We ran GGA-PBE on InGa2N3 (I-4m2) (-1% uniaxial strain along [001]) and found that its orientationally averaged effective hole mass (harmonic average) is 0.177 m0, its strain energy per atom is 0.578 meV/atom and its uniaxial stress σ (positive in tension) is -1.246 GPa.